Computed values

According to HSEsol, Mg8Be7GeTe16 [I-4] has a net magnetization of 0.0 Bohr magnetons per atom.
At the r²SCAN+rVV10 level, Rb2MgSiTe4 [I-42m] shows a net magnetization of 0.0 Bohr magnetons per atom.
According to r²SCAN+rVV10, α-Ta2C [P-3m1] has a net magnetization of 0.0 Bohr magnetons per atom.
According to r2SCAN, θ-Al13Fe4 [No. 12] (remark: the magnetic order is undecided) has a net magnetization of 0.0 Bohr magnetons per atom.
According to r²SCANh, wurtz-stannite GaCd2AgS4 has a net magnetization of 0.0 Bohr magnetons per atom.
At the r2SCAN level, ScAl7Ti8N16 [P-1] shows a net magnetization of 0.0 Bohr magnetons per atom.
According to r²SCAN+rVV10, SnPtLa [No. 189] has a net magnetization of 0.0 Bohr magnetons per atom.
According to HSE06+D3, Cu2HgGeTe2Se2 [C2] has a net magnetization of 0.0 Bohr magnetons per atom.
At the r2SCAN level, AlWCl8 [Cmcm] (remark: the magnetic order is undecided) shows a net magnetization of 0.1 Bohr magnetons per atom.
According to r2SCAN, Zr31MoN32 [Pm-3m] has a net magnetization of 0.0 Bohr magnetons per atom.
At the r2SCAN level, NiTi6C4 [No. 63] shows a net magnetization of 0.0 Bohr magnetons per atom.
According to r2SCAN, Ga3RhCe [No. 63] has a net magnetization of 0.0 Bohr magnetons per atom.
According to r2SCAN, Al2RuCo [No. 123] (remark: the magnetic order is undecided) has a net magnetization of 0.0 Bohr magnetons per atom.
According to r²SCAN+rVV10, ZnLi2Ge [No. 216] has a net magnetization of 0.0 Bohr magnetons per atom.
According to r2SCAN, MoTi2Si6 [No. 21] has a net magnetization of 0.0 Bohr magnetons per atom.
At the PBEsol level, AlHf3N2 [P63/mmc] shows a net magnetization of 0.0 Bohr magnetons per atom.
At the HSE06+D3 level, HfSe15O32 [No. 8] shows a net magnetization of 0.0 Bohr magnetons per atom.
At the r2SCAN level, VNi [I41/amd] shows a net magnetization of 0.8 Bohr magnetons per atom.
According to PBEsol, Hf3SiN2 [P63/mmc] has a net magnetization of 0.0 Bohr magnetons per atom.
At the r2SCAN level, A15 PbNb3 shows a net magnetization of 0.1 Bohr magnetons per atom.
At the r2SCAN level, BiAl2P [No. 115] shows a net magnetization of 0.0 Bohr magnetons per atom.
According to r2SCAN, Sn4AuRb3 [No. 59] has a net magnetization of 0.0 Bohr magnetons per atom.
At the PBEsol level, Y16Hf15AsO56 [R-3m] (remark: the magnetic order is undecided) shows a net magnetization of 0.0 Bohr magnetons per atom.
At the HSE06 level, Zn8Se7S [F-43m] shows a net magnetization of 0.0 Bohr magnetons per atom.